reaction SiH4* + Cl* → SiH3* + HCl* on Co/Si-terminated CoSi(100) precovered with 8.5 Cl per nm², supercell area of 1.17 nm²
functional: rev-vdW-DF2
remark: the barrier may be too high, as the path starts above the reactants' lowest state; the surface itself rearranges; the layer rearranges into a higher form than its reference, and a lower one may exist
d(Si–H) at the transition state for the bond being cleaved: 2.19 angstrom
forming H-Cl bond distance at the TS: 1.43 angstrom
rigid-slab imaginary frequency at the first-order saddle point, given as a positive number: 88 cm^-1
net atomic Bader charges summed over the adsorbate in the transition state: 0.00 e
ΔZPE‡ (forward): -0.03 eV

SiH2I* → SiHI* + H* on Cu(111)
functional: rev-vdW-DF2
d(Si–H) at the transition state for the bond being cleaved: 2.10 angstrom
rigid-slab imaginary frequency at the first-order saddle point, given as a positive number: 508 cm^-1
net atomic Bader charges summed over the adsorbate in the transition state: -0.09 e
ΔZPE‡ (forward): -0.07 eV

splitting of surface-bound SiH into adsorbed hydrogen and silicon atoms on Si-terminated tetragonal WSi2(112)
functional: rev-vdW-DF2
d(Si–H) at the transition state for the bond being cleaved: 2.09 angstrom
rigid-slab imaginary frequency at the first-order saddle point, given as a positive number: 100 cm^-1
net atomic Bader charges summed over the adsorbate in the transition state: -0.38 e
ΔZPE‡ (forward): -0.05 eV

the reaction Si2H6* → SiH3SiH2* + H* on Si-terminated C54-TiSi2(111) precovered with 8.8 Br per nm², 1.36 nm² cell
functional: rev-vdW-DF2
remark: the layer has a lower arrangement that the search missed; the surface itself rearranges; the search may have missed a lower arrangement of the layer; may include a further rebuilding of the surface; the layer is metastable
d(Si–H) at the transition state for the bond being cleaved: 1.93 angstrom
rigid-slab imaginary frequency at the first-order saddle point, given as a positive number: 880 cm^-1
net atomic Bader charges summed over the adsorbate in the transition state: -0.30 e
ΔZPE‡ (forward): -0.06 eV

reaction SiH2* → SiH* + H* on Si-terminated ZrSi2(021) (axes c < a < b)
functional: rev-vdW-DF2
d(Si–H) at the transition state for the bond being cleaved: 2.05 angstrom
rigid-slab imaginary frequency at the first-order saddle point, given as a positive number: 753 cm^-1
net atomic Bader charges summed over the adsorbate in the transition state: -0.48 e
ΔZPE‡ (forward): -0.08 eV

conversion of SiH4* and F* into SiH3* and HF* over the silicon-terminated (10-11) facet of hexagonal MoSi2
functional: rev-vdW-DF2
d(Si–H) at the transition state for the bond being cleaved: 1.94 angstrom
forming H-F bond distance at the TS: 1.16 angstrom
rigid-slab imaginary frequency at the first-order saddle point, given as a positive number: 672 cm^-1
net atomic Bader charges summed over the adsorbate in the transition state: -0.36 e
ΔZPE‡ (forward): -0.09 eV

the reaction SiH3Br* → SiH2Br* + H* on Mo(111)
functional: rev-vdW-DF2
remark: it probably has a faster way to split
d(Si–H) at the transition state for the bond being cleaved: 2.18 angstrom
rigid-slab imaginary frequency at the first-order saddle point, given as a positive number: 320 cm^-1
net atomic Bader charges summed over the adsorbate in the transition state: -0.83 e
ΔZPE‡ (forward): -0.03 eV

the reaction SiH2N(C(CH3)(NCH(CH3)2))(CH(CH3)2)* → SiHN(C(CH3)(NCH(CH3)2))(CH(CH3)2)* + H* on Co/Si-terminated CoSi2(110)
functional: rev-vdW-DF2
d(Si–H) at the transition state for the bond being cleaved: 2.19 angstrom
rigid-slab imaginary frequency at the first-order saddle point, given as a positive number: 454 cm^-1
net atomic Bader charges summed over the adsorbate in the transition state: -0.28 e
ΔZPE‡ (forward): -0.12 eV